Relaxed structures from a DFT study of an N vacancy near the interface of SiO2 on the polar faces of Al0.25Ga0.75N

They can include metastable forms and reference structures, such as a clean host or a free molecule. Learned potentials proposed many of the starting structures, and made any amorphous part.

A periodic cell (Al20Ga59H6N74O73Si33, charge -3), relaxed in r2SCAN:
265
Lattice="11.4786 0 0 -0.4415 11.4701 0 0.8757 -0.6175 24.9292" pbc="T T T"
N 8.496 7.192 0.45
N 2.287 8.857 0.41
N 9.381 4.176 0.643
N 5.423 7.951 0.64
N 4.607 11.069 0.554
N 6.219 4.922 0.721
N 3.294 5.736 0.693
N 0.146 6.458 0.661
N 1.856 0.427 0.832
N 7.195 1.933 0.833
N 1.017 3.411 0.81
N 10.74 9.585 0.786
N 7.773 10.375 0.76
N 10.358 1.162 0.88
N 4.119 2.708 0.932
Ga 8.01 5.427 1.243
Ga 1.904 7.04 1.249
Ga 10.285 7.731 1.207
Ga 7.235 8.553 1.23
Ga 4.09 9.304 1.208
Ga 6.772 0.11 1.33
Ga 3.727 0.858 1.306
Ga 11.133 4.713 1.319
Al 1.034 10.078 1.264
Al 0.576 1.676 1.437
Ga 8.985 2.412 1.381
Ga 2.77 3.988 1.408
Al 5.01 6.214 1.385
Al 9.472 10.88 1.39
Ga 5.886 3.201 1.502
N 7.215 8.529 3.126
N 11.131 4.699 3.249
N 7.988 5.462 3.209
N 1.945 7.016 3.209
N 10.266 7.731 3.16
N 4.1 9.223 3.2
N 1.083 9.99 3.157
N 9.432 10.823 3.245
N 6.733 0.114 3.26
N 3.703 0.854 3.264
N 0.601 1.66 3.286
N 8.931 2.422 3.309
N 2.781 4.006 3.322
N 4.988 6.29 3.288
N 5.866 3.247 3.402
Ga 8.502 7.236 3.847
Ga 10.751 9.516 3.833
Ga 1.918 0.335 3.867
Ga 10.29 1.145 3.904
Ga 1 3.453 3.939
Ga 9.345 4.226 3.913
Al 3.228 5.759 3.916
Ga 0.137 6.489 3.865
Al 5.526 8.078 3.876
Al 2.358 8.756 3.859
Ga 7.645 10.312 3.878
Ga 4.545 11.007 3.931
Ga 7.16 1.899 3.961
Ga 4.082 2.661 3.951
Al 6.263 5.025 3.957
N 1.878 0.333 5.792
N 10.253 1.138 5.816
N 9.352 4.229 5.842
N 6.187 5.058 5.832
N 3.075 5.669 5.772
N 0.11 6.449 5.812
N 8.464 7.247 5.773
N 2.319 8.713 5.75
N 10.71 9.518 5.757
N 7.604 10.399 5.801
N 7.095 1.868 5.88
N 4.045 2.617 5.875
N 0.909 3.435 5.851
N 4.536 10.91 5.875
Ga 6.983 8.528 6.216
Ga 0.544 1.62 6.445
Ga 8.9 2.408 6.437
Al 11.1 4.7 6.439
Al 1.862 6.957 6.416
Ga 10.222 7.745 6.421
Ga 0.997 10.009 6.426
Ga 9.378 10.8 6.414
Al 6.692 0.085 6.451
Ga 3.647 0.792 6.485
Ga 5.802 3.245 6.502
Ga 2.699 3.927 6.47
Ga 7.964 5.492 6.5
Al 4.069 9.064 6.496
Ga 4.766 6.449 6.592
N 6.662 0.103 8.331
N 8.886 2.39 8.346
N 11.095 4.66 8.314
N 1.848 6.942 8.302
N 10.181 7.741 8.339
N 7.008 8.457 8.292
N 9.339 10.771 8.327
N 3.578 0.862 8.428
N 0.543 1.569 8.364
N 5.774 3.208 8.449
N 2.728 3.893 8.404
N 7.936 5.42 8.442
N 4.083 9.219 8.38
N 0.97 10.059 8.352
N 4.948 6.17 8.607
Ga 10.209 1.096 8.939
Ga 11.523 6.468 8.926
Ga 7.544 10.241 8.906
Al 1.82 0.322 9.017
Ga 7.122 1.886 9.004
Al 4.031 2.653 8.97
Ga 0.943 3.375 9.018
Ga 9.328 4.169 9.012
Ga 8.399 7.24 9.022
Ga 2.273 8.753 8.995
Ga 10.679 9.514 9.03
Ga 4.477 11.002 9.013
Ga 3.161 5.669 9.104
Al 5.335 7.962 9.11
Al 6.231 4.926 9.169
N 10.187 1.122 10.846
N 4.021 2.664 10.827
N 11.553 6.495 10.836
N 7.538 10.283 10.832
N 1.8 0.42 10.875
N 7.178 1.886 10.936
N 0.904 3.332 10.947
N 9.352 4.098 10.932
N 2.305 8.666 10.868
N 10.6 9.523 10.93
N 8.421 7.206 10.967
N 4.425 10.975 11.009
N 6.252 4.902 11.138
N 3.095 5.689 11.106
N 5.325 8.024 11.069
Ga 3.564 0.872 11.274
Al 1.787 6.99 11.27
Ga 9.308 10.799 11.373
Ga 6.665 0.099 11.5
Al 0.46 1.555 11.487
Al 8.921 2.356 11.549
Ga 11.131 4.696 11.484
Ga 5.766 3.057 11.602
Ga 7.145 8.524 11.622
Al 3.901 9.204 11.646
Ga 2.659 3.844 11.687
Ga 8.099 5.41 11.683
Ga 10.21 7.764 11.65
Ga 4.906 6.22 11.803
Ga 0.876 10.019 12.132
O 11.633 1.19 13.152
O 5.319 2.162 13.158
H 2.692 3.648 13.206
O 11.42 5.15 13.227
H 10.329 7.768 13.174
O 6.885 -0.115 13.268
O 9.159 2.158 13.264
O 3.34 8.991 13.291
O 8.727 5.318 13.403
O 7.556 8.915 13.381
O 4.977 6.217 13.664
O 9.058 11.083 13.736
Si 10.225 1.143 13.922
Si 7.508 10.403 13.981
Si 10.137 5.269 14.176
Si 5.4 2.374 14.735
Si 3.269 9.16 14.88
O 6.493 3.57 14.98
Si 4.362 6.326 15.141
O 4.259 10.399 15.146
O 3.891 2.712 15.24
O 10.271 4.03 15.224
O 10.205 6.557 15.213
O 3.132 5.244 15.283
O 10.634 1.484 15.468
O 3.743 7.765 15.516
O 6.967 10.429 15.524
O 5.909 1.16 15.681
O 1.285 3.222 15.659
O 1.889 9.446 15.749
Si 2.813 3.75 15.824
Si 5.504 11.037 15.921
Si 11.188 2.945 15.956
O 7.981 5.491 16.108
Si 7.332 3.992 16.278
O 5.413 6.19 16.407
Si 9.121 6.64 16.383
O 8.709 8.219 16.598
O 10.951 9.681 16.71
O 8.379 2.879 16.812
Si 1.031 9.385 17.111
O 3.09 3.797 17.408
Si 9.513 9.377 17.408
O 6.275 4.063 17.526
O 5.207 10.656 17.464
O 10.859 3.033 17.566
O 8.609 10.699 17.729
Si 5.838 5.586 17.85
O 9.699 6.22 17.846
O 1.111 7.961 17.946
Si 9.335 2.904 18.127
O 1.552 10.545 18.165
O 7.129 6.209 18.667
Si 3.245 4.623 18.757
O 4.557 5.58 18.828
O 1.966 5.59 18.941
O 9.924 8.873 18.902
Si 5.547 -0.372 18.997
O 9.18 1.546 18.978
Si 8.67 5.74 19.004
Si 8.6 0.049 19.078
O 4.583 0.932 19.144
O 8.875 4.129 19.106
Si 1.511 7.1 19.273
O 7.033 0.109 19.382
Si 1.782 -0.367 19.68
O 3.419 3.453 19.844
O 4.603 9.784 19.838
O 2.159 1.191 19.896
O 2.76 7.856 19.97
Si 3.631 1.875 20.073
O 11.288 10.868 20.104
Si 10.077 9.816 20.215
O 11.767 6.869 20.34
O 9.111 6.452 20.38
O 8.771 10.737 20.368
Si 3.385 9.153 20.708
O 2.243 10.297 20.752
Si 10.381 7.121 21.122
O 10.268 8.717 21.361
O 4.338 1.911 21.52
O 5.767 -0.249 22.086
O 3.685 8.697 22.244
Si 5.25 1.171 22.601
O 10.236 6.489 22.641
O 6.188 8.644 23.109
O 5.35 4.189 23.204
O 11.502 4.258 23.246
O 1.583 7.325 23.19
O 10.192 1.936 23.326
O 8.777 4.112 23.326
O 2.762 4.731 23.31
O 1.553 0.9 23.445
O 6.457 1.948 23.355
O 7.44 6.284 23.352
O 8.191 -0.54 23.48
O 4.709 6.613 23.491
Si 2.706 8.406 23.529
O 8.777 8.362 23.498
Ga 6.011 10.371 23.518
O 10.333 10.401 23.534
O 2.001 9.888 23.614
O 4.126 0.675 23.732
Ga 7.02 3.737 23.722
Ga 1.186 5.587 23.653
Si 8.996 6.777 23.659
Ga 11.285 0.63 23.846
Si 10.204 3.477 23.761
Si 4.213 5.091 23.827
Si 6.173 7.246 23.802
Si 8.865 9.901 23.929
Si 2.709 -0.036 24.01
H 8.019 1.293 24.738
H 1.92 2.785 24.715
H 11.57 9.052 24.695
H 5.091 2.131 24.851

A periodic cell (Al20Ga59H6N74O73Si33, charge -3), relaxed in r2SCAN:
265
Lattice="11.4786 0 0 -0.4415 11.4701 0 0.8757 -0.6175 24.9292" pbc="T T T"
N 2.215 8.847 0.356
N 8.456 7.19 0.473
N 4.597 11.102 0.497
N 5.382 7.95 0.617
N 9.357 4.168 0.661
N 6.202 4.907 0.713
N 3.254 5.732 0.673
N 0.109 6.456 0.674
N 1.835 0.41 0.833
N 7.184 1.922 0.847
N 0.991 3.401 0.832
N 10.711 9.575 0.825
N 7.744 10.344 0.789
N 10.332 1.145 0.917
N 4.094 2.704 0.93
Ga 4.024 9.338 1.105
Ga 1.877 7.04 1.249
Ga 10.245 7.724 1.245
Ga 6.748 0.097 1.339
Ga 3.71 0.85 1.306
Ga 11.111 4.709 1.338
Ga 7.985 5.422 1.261
Ga 7.162 8.533 1.302
Al 1.011 10.063 1.294
Ga 8.967 2.406 1.411
Ga 2.751 3.988 1.415
Al 4.977 6.201 1.356
Al 9.437 10.861 1.433
Al 0.557 1.66 1.458
Ga 5.866 3.189 1.503
N 3.985 9.299 3.021
N 7.979 5.459 3.231
N 4.958 6.233 3.23
N 1.92 7.013 3.213
N 10.217 7.724 3.206
N 7.085 8.497 3.22
N 1.048 9.981 3.191
N 6.726 0.101 3.268
N 3.687 0.862 3.264
N 0.587 1.645 3.311
N 8.926 2.417 3.342
N 2.765 4 3.33
N 11.119 4.696 3.273
N 9.395 10.8 3.288
N 5.862 3.226 3.405
Ga 1.916 0.322 3.874
Ga 10.275 1.125 3.927
Ga 4.075 2.657 3.948
Ga 0.994 3.446 3.944
Ga 9.335 4.228 3.935
Al 6.248 5.015 3.934
Al 3.227 5.763 3.919
Ga 0.123 6.492 3.881
Ga 8.43 7.249 3.901
Al 5.257 8.098 3.885
Al 2.373 8.75 3.872
Ga 10.732 9.507 3.865
Ga 7.595 10.268 3.936
Ga 4.531 10.981 3.911
Ga 7.152 1.878 3.973
N 1.901 0.329 5.82
N 6.238 5.014 5.822
N 3.098 5.654 5.78
N 0.129 6.447 5.847
N 8.44 7.272 5.841
N 2.347 8.709 5.78
N 10.733 9.514 5.807
N 10.285 1.138 5.852
N 7.133 1.856 5.904
N 4.066 2.625 5.887
N 0.928 3.427 5.869
N 9.376 4.232 5.877
N 7.65 10.39 5.852
N 4.569 10.983 5.861
Al 4.373 8.962 6.242
Ga 0.575 1.618 6.441
Ga 8.926 2.406 6.444
Al 11.129 4.694 6.444
Al 1.915 6.957 6.398
Ga 10.224 7.736 6.427
Ga 1.05 9.987 6.411
Ga 9.401 10.798 6.425
Al 6.729 0.061 6.454
Ga 3.693 0.79 6.456
Ga 5.839 3.225 6.486
Ga 2.726 3.928 6.455
Ga 7.985 5.502 6.519
Ga 4.907 6.455 6.512
Ga 6.933 8.532 6.485
N 11.15 4.643 8.338
N 1.91 6.915 8.326
N 4.191 9.17 8.325
N 6.741 0.085 8.364
N 3.648 0.853 8.443
N 0.609 1.567 8.391
N 8.944 2.375 8.373
N 2.777 3.875 8.409
N 10.243 7.727 8.382
N 1.035 10.053 8.402
N 9.407 10.768 8.373
N 5.838 3.198 8.459
N 8.001 5.418 8.489
N 7.158 8.459 8.574
N 5.03 6.16 8.669
Ga 2.409 8.723 8.832
Al 1.907 0.34 8.947
Ga 10.274 1.095 8.944
Al 4.097 2.65 8.945
Ga 0.099 6.445 8.913
Ga 4.551 10.955 8.95
Ga 7.174 1.875 9.008
Ga 1.003 3.372 9.023
Ga 9.379 4.154 9.019
Ga 10.718 9.496 8.979
Ga 7.626 10.253 8.989
Ga 3.259 5.639 9.057
Ga 8.491 7.212 9.123
Al 5.423 7.949 9.118
Al 6.295 4.913 9.179
N 4.072 2.67 10.814
N 0.128 6.466 10.849
N 2.337 8.672 10.819
N 1.901 0.346 10.905
N 10.274 1.107 10.863
N 7.652 10.283 10.929
N 7.244 1.877 10.966
N 0.976 3.283 10.98
N 9.418 4.079 10.95
N 10.733 9.528 10.989
N 4.506 10.963 10.996
N 3.162 5.68 11.092
N 8.527 7.192 11.086
N 6.319 4.883 11.164
Al 1.85 6.935 11.17
N 5.336 8.041 11.161
Ga 3.713 0.89 11.274
Ga 1.063 9.994 11.289
Ga 6.748 0.091 11.526
Al 0.517 1.523 11.525
Ga 11.188 4.657 11.505
Ga 9.391 10.814 11.452
Al 8.996 2.342 11.554
Ga 5.826 3.046 11.614
Ga 2.727 3.845 11.69
Ga 8.154 5.374 11.715
Ga 10.306 7.706 11.728
Ga 7.199 8.511 11.664
Al 3.942 9.26 11.673
Ga 4.967 6.196 11.792
O 5.282 2.102 13.136
O 11.722 0.971 13.159
H 2.763 3.66 13.209
H 10.591 7.867 13.229
O 2.948 9.44 13.189
O 6.928 -0.115 13.304
O 9.308 2.129 13.26
O 11.427 5.125 13.254
O 8.739 5.253 13.439
O 7.569 8.89 13.444
O 5.007 6.137 13.653
O 9.101 11.038 13.769
Si 10.31 1.074 13.945
Si 7.532 10.384 14.023
Si 10.147 5.236 14.208
Si 5.373 2.337 14.718
Si 3.145 9.26 14.795
O 6.485 3.527 14.924
Si 4.286 6.334 15.069
O 3.504 7.74 15.125
O 4.365 10.254 15.087
O 3.872 2.691 15.233
O 10.185 6.551 15.209
O 10.272 4.016 15.269
O 3.108 5.214 15.269
O 10.691 1.459 15.48
O 6.997 10.442 15.567
O 5.856 1.116 15.664
O 1.276 3.201 15.695
Si 2.806 3.732 15.839
O 1.866 9.568 15.775
Si 5.506 11 15.928
Si 11.182 2.93 16.005
O 7.905 5.547 16.045
Si 7.278 4.039 16.224
O 5.269 6.385 16.402
Si 9.075 6.664 16.357
O 8.694 8.249 16.576
O 10.918 9.719 16.692
O 8.313 2.942 16.811
Si 0.989 9.437 17.135
O 3.087 3.801 17.415
O 6.157 4.163 17.402
Si 9.485 9.407 17.405
O 5.127 10.646 17.454
O 10.799 3.017 17.597
O 8.582 10.728 17.724
Si 5.754 5.68 17.794
O 9.631 6.219 17.818
O 1.079 7.989 17.915
Si 9.259 2.934 18.137
O 1.491 10.587 18.192
O 7.066 6.257 18.61
Si 3.208 4.646 18.761
O 4.505 5.624 18.811
O 1.917 5.606 18.908
O 9.907 8.907 18.892
Si 5.479 -0.373 18.994
O 9.082 1.574 18.975
Si 8.597 5.776 18.989
Si 8.544 0.061 19.077
O 4.524 0.941 19.128
O 8.79 4.163 19.104
Si 1.45 7.114 19.256
O 6.973 0.096 19.352
Si 1.731 -0.332 19.715
O 3.388 3.478 19.847
O 4.535 9.784 19.827
O 2.119 1.223 19.921
O 2.69 7.875 19.953
Si 3.599 1.897 20.083
O 11.234 10.905 20.127
Si 10.034 9.838 20.224
O 11.689 6.877 20.296
O 9.04 6.499 20.353
O 8.717 10.748 20.359
Si 3.324 9.156 20.716
O 2.195 10.314 20.762
Si 10.321 7.129 21.121
O 10.225 8.728 21.356
O 4.333 1.925 21.507
O 5.747 -0.244 22.061
O 3.618 8.68 22.237
Si 5.225 1.167 22.6
O 10.178 6.477 22.622
O 6.153 8.644 23.083
O 5.312 4.161 23.209
O 1.491 7.329 23.154
O 6.439 1.933 23.35
O 10.17 1.922 23.347
O 8.753 4.095 23.326
O 11.466 4.257 23.257
O 2.725 4.753 23.282
O 7.416 6.276 23.341
O 8.199 -0.554 23.475
O 1.515 0.914 23.471
O 4.697 6.597 23.459
Si 2.613 8.409 23.516
O 8.753 8.352 23.5
Ga 6.013 10.382 23.493
O 1.935 9.903 23.579
O 10.323 10.378 23.572
O 4.084 0.672 23.707
Ga 6.993 3.725 23.727
Ga 1.147 5.589 23.666
Si 8.961 6.77 23.678
Si 10.177 3.465 23.779
Si 4.18 5.088 23.811
Si 6.149 7.247 23.784
Ga 11.253 0.615 23.886
Si 2.671 -0.039 24.013
Si 8.851 9.878 23.961
H 1.886 2.766 24.736
H 11.534 9.046 24.734
H 8.022 1.284 24.752
H 5.065 2.131 24.848

A periodic cell (Al20Ga59H6N74O73Si33, charge -2, net moment 1 μB), relaxed in r2SCAN:
265
Lattice="11.4786 0 0 -0.4415 11.4701 0 0.8757 -0.6175 24.9292" pbc="T T T"
N 2.209 8.861 0.363
N 8.441 7.202 0.485
N 4.579 11.111 0.503
N 5.372 7.962 0.631
N 9.353 4.173 0.658
N 6.191 4.923 0.726
N 3.254 5.752 0.695
N 0.104 6.467 0.669
N 1.816 0.427 0.828
N 7.172 1.924 0.839
N 0.992 3.416 0.835
N 10.689 9.584 0.817
N 7.726 10.337 0.796
N 10.32 1.148 0.913
N 4.074 2.733 0.928
Ga 4.009 9.348 1.096
Ga 7.982 5.424 1.247
Ga 1.868 7.053 1.238
Ga 10.238 7.731 1.225
Ga 6.736 0.1 1.324
Ga 3.689 0.876 1.271
Ga 11.105 4.719 1.322
Ga 7.148 8.534 1.306
Al 0.986 10.083 1.262
Al 0.541 1.676 1.445
Ga 8.957 2.41 1.393
Ga 2.74 4.017 1.431
Al 4.976 6.221 1.373
Al 9.416 10.868 1.427
Ga 5.856 3.192 1.482
N 3.961 9.319 3.029
N 3.66 0.895 3.24
N 7.987 5.452 3.217
N 1.922 7.03 3.216
N 10.213 7.728 3.187
N 7.065 8.488 3.242
N 1.013 10.007 3.164
N 6.712 0.099 3.264
N 0.567 1.669 3.302
N 8.916 2.417 3.325
N 11.121 4.705 3.259
N 4.973 6.28 3.273
N 9.355 10.8 3.291
N 5.855 3.225 3.385
N 2.768 4.047 3.359
Al 2.315 8.786 3.825
Ga 10.705 9.512 3.842
Ga 1.893 0.346 3.851
Ga 10.259 1.126 3.911
Ga 4.07 2.679 3.936
Ga 0.992 3.462 3.939
Ga 9.345 4.219 3.914
Al 6.269 5 3.918
Al 3.25 5.804 3.929
Ga 0.12 6.496 3.861
Ga 8.441 7.231 3.877
Al 5.241 8.149 3.866
Ga 7.564 10.253 3.931
Ga 4.498 11.037 3.871
Ga 7.149 1.88 3.951
N 2.308 8.754 5.742
N 1.874 0.35 5.788
N 10.251 1.083 5.835
N 6.326 4.894 5.796
N 3.295 5.823 5.827
N 0.177 6.441 5.824
N 8.513 7.192 5.81
N 10.697 9.504 5.776
N 4.513 11.066 5.835
N 7.151 1.797 5.879
N 4.065 2.665 5.872
N 0.982 3.462 5.864
N 9.428 4.186 5.853
N 7.497 10.188 5.874
Al 4.118 9.235 6.218
Ga 0.553 1.629 6.433
Ga 8.931 2.379 6.439
Al 11.159 4.696 6.444
Al 1.925 6.997 6.408
Ga 10.265 7.721 6.425
Ga 0.985 10.028 6.409
Ga 9.32 10.732 6.415
Al 6.698 0.041 6.452
Ga 3.63 0.861 6.465
Ga 5.859 3.154 6.488
Ga 2.784 4.014 6.458
Ga 8.057 5.424 6.505
Ga 6.992 8.253 6.539
Ga 5.199 6.332 6.586
N 4.163 9.17 8.226
N 6.708 0.083 8.343
N 11.145 4.659 8.327
N 1.901 6.947 8.305
N 1.004 10.064 8.35
N 9.372 10.762 8.338
N 3.612 0.863 8.429
N 0.583 1.577 8.366
N 8.925 2.377 8.356
N 5.823 3.196 8.447
N 2.779 3.907 8.396
N 10.233 7.731 8.361
N 7.995 5.409 8.464
N 7.119 8.457 8.506
N 5.024 6.177 8.592
Ga 10.252 1.087 8.936
Ga 0.097 6.462 8.927
Ga 2.353 8.762 8.888
Ga 4.518 10.968 8.949
Al 1.861 0.329 8.974
Ga 7.162 1.872 9.01
Al 4.078 2.659 8.952
Ga 0.996 3.38 9.012
Ga 9.381 4.149 9.021
Ga 10.709 9.509 9.006
Ga 7.604 10.258 8.973
Ga 3.232 5.675 9.063
Ga 8.485 7.205 9.104
Al 5.393 7.965 9.126
Al 6.292 4.91 9.177
N 10.242 1.11 10.845
N 4.056 2.668 10.813
N 0.127 6.49 10.848
N 2.321 8.716 10.814
N 1.852 0.362 10.875
N 7.222 1.88 10.948
N 9.405 4.088 10.941
N 10.676 9.532 10.942
N 7.611 10.287 10.893
N 0.962 3.309 10.955
N 8.496 7.196 11.041
N 4.472 10.958 10.967
N 6.296 4.896 11.142
N 3.151 5.709 11.07
N 5.337 8.033 11.091
Ga 3.644 0.878 11.238
Al 1.843 6.992 11.211
Ga 6.711 0.094 11.51
Al 0.499 1.539 11.496
Al 8.974 2.346 11.547
Ga 11.181 4.68 11.499
Ga 9.362 10.81 11.454
Ga 5.807 3.05 11.612
Ga 7.185 8.517 11.643
Ga 2.71 3.861 11.677
Ga 8.145 5.387 11.71
Ga 10.279 7.744 11.701
Al 3.937 9.227 11.661
Ga 0.988 10.014 11.677
Ga 4.949 6.211 11.806
O 11.689 1.058 13.14
O 5.321 2.133 13.145
H 2.766 3.706 13.196
O 11.435 5.14 13.24
H 10.484 7.843 13.215
O 6.887 -0.139 13.278
O 9.246 2.137 13.255
O 3.194 9.125 13.255
O 8.748 5.281 13.425
O 7.559 8.888 13.411
O 4.995 6.211 13.654
O 9.078 11.051 13.701
Si 10.28 1.101 13.925
Si 7.511 10.381 13.995
Si 10.156 5.241 14.201
Si 5.401 2.354 14.729
Si 3.233 9.182 14.869
O 6.499 3.55 14.959
Si 4.352 6.315 15.124
O 4.304 10.348 15.133
O 3.89 2.689 15.224
O 10.287 3.998 15.235
O 10.211 6.537 15.221
O 3.143 5.215 15.259
O 3.674 7.746 15.411
O 10.678 1.45 15.462
O 6.99 10.434 15.539
O 5.906 1.139 15.671
O 1.296 3.198 15.663
O 1.872 9.482 15.747
Si 2.823 3.731 15.826
Si 5.514 11.022 15.936
Si 11.203 2.918 15.977
O 7.973 5.489 16.09
Si 7.325 3.99 16.266
O 5.388 6.234 16.402
Si 9.116 6.632 16.385
O 8.706 8.211 16.593
O 10.932 9.684 16.702
O 8.37 2.879 16.809
Si 1.009 9.397 17.118
O 3.103 3.798 17.403
Si 9.499 9.371 17.415
O 6.245 4.077 17.489
O 5.19 10.655 17.471
O 10.851 3 17.575
O 8.591 10.688 17.736
Si 5.822 5.6 17.837
O 9.688 6.207 17.847
O 1.094 7.967 17.936
Si 9.32 2.892 18.132
O 1.525 10.559 18.163
O 7.12 6.206 18.652
Si 3.234 4.631 18.755
O 4.546 5.589 18.819
O 1.951 5.595 18.919
O 9.918 8.867 18.905
Si 5.525 -0.374 19.011
O 9.157 1.535 18.98
Si 8.657 5.734 19.008
Si 8.581 0.037 19.088
O 8.86 4.122 19.104
O 4.561 0.93 19.153
Si 1.484 7.099 19.269
O 7.014 0.101 19.387
Si 1.756 -0.355 19.681
O 3.402 3.461 19.84
O 4.579 9.777 19.84
O 2.133 1.203 19.891
O 2.729 7.86 19.965
Si 3.607 1.882 20.075
O 11.264 10.869 20.107
Si 10.062 9.808 20.223
O 11.739 6.858 20.334
O 9.093 6.445 20.386
O 8.75 10.722 20.374
Si 3.354 9.155 20.707
O 2.223 10.309 20.745
Si 10.361 7.112 21.138
O 10.254 8.71 21.37
O 4.303 1.925 21.524
O 5.743 -0.229 22.066
O 3.629 8.7 22.247
Si 5.215 1.18 22.603
O 10.202 6.482 22.66
O 6.152 8.652 23.101
O 5.304 4.172 23.224
O 1.498 7.333 23.16
O 8.748 4.113 23.343
O 11.471 4.245 23.262
O 2.719 4.751 23.315
O 6.426 1.947 23.363
O 10.145 1.922 23.357
O 7.409 6.278 23.356
O 8.185 -0.544 23.501
O 1.502 0.925 23.468
O 4.688 6.608 23.477
Si 2.615 8.419 23.506
O 8.74 8.353 23.5
Ga 6 10.391 23.488
O 1.921 9.907 23.59
O 10.31 10.376 23.586
O 4.082 0.672 23.724
Ga 6.986 3.739 23.722
Ga 1.136 5.596 23.651
Si 8.959 6.773 23.679
Si 10.172 3.467 23.775
Si 4.175 5.099 23.826
Si 6.144 7.252 23.791
Ga 11.241 0.617 23.87
Si 2.659 -0.028 24.002
Si 8.836 9.877 23.96
H 8.01 1.281 24.743
H 1.904 2.789 24.739
H 11.501 9.061 24.726
H 5.032 2.18 24.846
